Simulation summary

Calculations on L21 TaNi2Al (+1% biaxial strain in the (001) plane) with HSE06 yield a density of states within about 0.2 eV of the Fermi energy of 0.365 states/eV per atom, an average vF of 5.244 10⁵ m/s, an energy relative to the unstrained structure of 1.268 meV per atom and an average in-plane normal stress (+ tensile, − compressive) of 1.716 GPa.